First-principles data

Compound; Space group; System; Theory; Result
rhombohedral Sc2Co3Al; R-3m; cadmium at the aluminum position, 1 in 4; HSE06; "spin polarization near EF -2.22 %; net magnetic moment of the simulation cell (spin only) 17.54 μB; highest spin moment of any atom 1.948 μB"
monoclinic Pd6AuSb2; C2/m; neutral palladium-site vacancy (next to 1 Au, 8 Pd and 3 Sb), 36-atom cell, from the pure elements; r2SCAN; formation energy 0.8 eV
tetragonal Ir2PtNiAl4; P4mm; ruthenium at the iridium position (8-fold site), 1 in 8; r2SCAN+rVV10; ΔE_sub 0.1 eV
Li2MgGeS4; I-4; -; PBE0-1/3; "theoretical width of the largest electronic gap close to EF 5.431 eV; theoretical energy gap between occupied and unoccupied states 5.431 eV"